DFT results

ωB97M-V//ωB97X-D3(BJ) gives the gas-phase dissociative electron attachment e⁻ + [ZnBr2]2 → ZnBr2⁻ + ZnBr2 (remark: not checked against measurements) a thermochemical threshold Eth(0 K) of -0.34 eV.